DFT results

According to HSE06 hybrid DFT, AuAgSb (F-43m) has a density of electronic states g(E) within roughly 0.4 eV on either side of the Fermi level of 0.292 states/eV per atom.

At the TM level, a Co atom occupying a Mo lattice site in A15 Mo3Al (x_Co = 8.33%) shows a density of electronic states g(E) within roughly 0.4 eV on either side of the Fermi level of 0.599 states/eV per atom.

At the AM05 level, cubic dititanium carbide shows a density of electronic states g(E) within roughly 0.4 eV on either side of the Fermi level of 0.521 states/eV per atom.

According to r2SCAN-L, an Al atom occupying a Ga lattice site in Zr2PdGa (P4/mmm) (x_Al = 25%) has a density of electronic states g(E) within roughly 0.4 eV on either side of the Fermi level of 0.780 states/eV per atom.

According to r2SCAN+SOC, Al substituting for Mg in MgHf2In3 (Cmmm) (1 in 6) has a density of electronic states g(E) within roughly 0.4 eV on either side of the Fermi level of 0.365 states/eV per atom.

According to HSE06 hybrid DFT, an Al atom occupying a Zn lattice site in Ca3Pt7Zn2 (C2/m) (site fraction 1/6) has a density of electronic states g(E) within roughly 0.4 eV on either side of the Fermi level of 0.373 states/eV per atom.

At the DFT-LDA level, CaHfSb2 (R-3m) shows a density of electronic states g(E) within roughly 0.4 eV on either side of the Fermi level of 0.258 states/eV per atom.

At the DFT (PBEsol) level, Ca2AgGa3Ge4 (C222) shows a density of electronic states g(E) within roughly 0.4 eV on either side of the Fermi level of 0.318 states/eV per atom.

At the HSE06+D3(BJ) level, a S atom occupying a Te lattice site (site 1 of 3) in ZrTe3 (zirconium tritelluride) (P21/m) (site fraction 1/24) shows a density of electronic states g(E) within roughly 0.4 eV on either side of the Fermi level of 0.193 states/eV per atom.

According to HSE06 hybrid DFT, Ta3Nb4CN6 (P3m1) has a density of electronic states g(E) within roughly 0.4 eV on either side of the Fermi level of 0.184 states/eV per atom, a G_VRH of 250.8 GPa, a polycrystalline Young's modulus (Hill) of 607.8 GPa, a c11 of 673.7 GPa, a c12 of 198.8 GPa and a c13 of 134.8 GPa.

According to r2SCAN+D3(BJ), P substituting for Se (next to 1 Hf and 2 Ta) in TiHf2TaSe8 (C2/m) (1 in 24) has a density of electronic states g(E) within roughly 0.4 eV on either side of the Fermi level of 0.323 states/eV per atom.

At the HSE12s level, Cu substituting for Ru in VRuCoSi3 (R3m) (1 in 4) shows a density of electronic states g(E) within roughly 0.4 eV on either side of the Fermi level of 0.366 states/eV per atom.

According to r2SCAN meta-GGA, an Au atom occupying a Pd lattice site (12-fold site) in Pd5InGe (P4/mmm) (site fraction 1/20) has a density of electronic states g(E) within roughly 0.4 eV on either side of the Fermi level of 0.275 states/eV per atom.

At the DFT (PBEsol) level, TaW3Mo2N6 (P3m1) shows a density of electronic states g(E) within roughly 0.4 eV on either side of the Fermi level of 0.664 states/eV per atom.

At the revTPSS level, a neutral Ta vacancy (next to 8 Mo and 6 Ta) in Ta3Mo5 (I4mm) (32-atom cell) shows a density of electronic states g(E) within roughly 0.4 eV on either side of the Fermi level of 0.642 states/eV per atom.

According to r2SCAN meta-GGA, a Mg atom occupying a Cu lattice site (site 2 of 2) in Co3AgCu (Pm) (site fraction 1/8) has a density of electronic states g(E) within roughly 0.4 eV on either side of the Fermi level of 0.683 states/eV per atom, a spin polarization near the Fermi level of -60.18 %, a total spin magnetic moment of the cell of 44.3 Bohr magnetons and a largest on-site spin moment of 2.030 Bohr magnetons.

At the HSE06 hybrid DFT level, YSc2AlC (P4/mmm) (remark: doubtful: the average over energy may be far from the value at the Fermi level itself, and can even change the other way) shows a density of electronic states g(E) within roughly 0.4 eV on either side of the Fermi level of 0.173 states/eV per atom.

According to HSE06 hybrid DFT, Pd substituting for Cu (site 1 of 3) in AgCu3Al6 (P3m1) (1 in 12) has a density of electronic states g(E) within roughly 0.4 eV on either side of the Fermi level of 0.229 states/eV per atom.

At the DFT-LDA level, AuCu14Zn (Amm2) shows a density of electronic states g(E) within roughly 0.4 eV on either side of the Fermi level of 0.286 states/eV per atom.

At the DFT (PBEsol) level, a neutral Mn-on-Si antisite in Mn3Si (trimanganese silicide) (Pmmn) (32-atom supercell) (remark: doubtful) shows a density of electronic states g(E) within roughly 0.4 eV on either side of the Fermi level of 1.073 states/eV per atom, a spin polarization near the Fermi level of -2.05 %, a total spin magnetic moment of the cell of 3.336 Bohr magnetons and a largest on-site spin moment of 1.720 Bohr magnetons.

According to optPBE-vdW, Cd substituting for Al in Cu9GaAl2 (P4/mmm) (1 in 8) has a density of electronic states g(E) within roughly 0.4 eV on either side of the Fermi level of 0.283 states/eV per atom.

At the HSE06 hybrid DFT level, a Pt atom occupying a Ni lattice site in HfNbNiGe2 (C2/m) (site fraction 1/6) shows a density of electronic states g(E) within roughly 0.4 eV on either side of the Fermi level of 0.357 states/eV per atom.

According to MS1, Hg substituting for Ga in Fe6IrGa (R-3m) (1 in 4) has a density of electronic states g(E) within roughly 0.4 eV on either side of the Fermi level of 0.640 states/eV per atom, a spin polarization near the Fermi level of -16.36 %, a total spin magnetic moment of the cell of 62.94 Bohr magnetons and a largest on-site spin moment of 2.632 Bohr magnetons.

At the r2SCAN meta-GGA level, a Sn atom occupying an Al lattice site (8-fold site) in Ca3Ag2Al9 (C2/m) (site fraction 1/18) shows a density of electronic states g(E) within roughly 0.4 eV on either side of the Fermi level of 0.278 states/eV per atom.

At the r2SCAN meta-GGA level, a neutral Nb-on-Pt antisite (next to 12 Pt) in NbPt7 (C2/m) (32-atom supercell) shows a density of electronic states g(E) within roughly 0.4 eV on either side of the Fermi level of 0.663 states/eV per atom.

According to HSEsol, Nb3GaC2 (P63/mmc) has a density of electronic states g(E) within roughly 0.4 eV on either side of the Fermi level of 0.199 states/eV per atom.

According to DFT (PBEsol), a neutral vacant Rh site in Y3Rh2AuZn3 (P31m) (27-atom supercell) has a density of electronic states g(E) within roughly 0.4 eV on either side of the Fermi level of 0.617 states/eV per atom.

At the DFT (PBEsol) level, Pd10AgAu (P4/mmm) shows a density of electronic states g(E) within roughly 0.4 eV on either side of the Fermi level of 1.429 states/eV per atom and a formation energy referenced to the P4/mmm phases of Pd5Au and Pd5Ag of -4.135 meV per atom.

According to r2SCAN+SOC, a vanadium atom occupying a Ti lattice site in Zr3Ti3NiSb2 (P31m) (site fraction 1/9) has a density of electronic states g(E) within roughly 0.4 eV on either side of the Fermi level of 0.877 states/eV per atom.

At the DFT-LDA level, the neutral Ca self-interstitial in Ca3MgIn12 (P4/mmm) (32-atom supercell) shows a density of electronic states g(E) within roughly 0.4 eV on either side of the Fermi level of 0.472 states/eV per atom.

According to TM, TbCu4In (F-43m) has a density of electronic states g(E) within roughly 0.4 eV on either side of the Fermi level of 0.684 states/eV per atom, a spin polarization near the Fermi level of -71.03 % and a largest on-site spin moment of 5.761 Bohr magnetons.

At the HSE06 hybrid DFT level, a neutral vacant Ir site (site 2 of 2) in NbWIr6 (P-6m2) (24-atom supercell) shows a density of electronic states g(E) within roughly 0.4 eV on either side of the Fermi level of 0.330 states/eV per atom.